We ran PBEsol on Rb2K3Cl5 (space group C2/m) (+1.2% biaxial strain in the (010) plane) and found that its cell length a is 16.28 Å, its lattice parameter b is 5.294 Å, its lattice constant c is 6.665 Å, its ρ is 2.796 g/cm³, its nearest-neighbor distance averaged over all atoms is 3.249 Å and its minimum first-shell distance around Rb is 3.305 Å.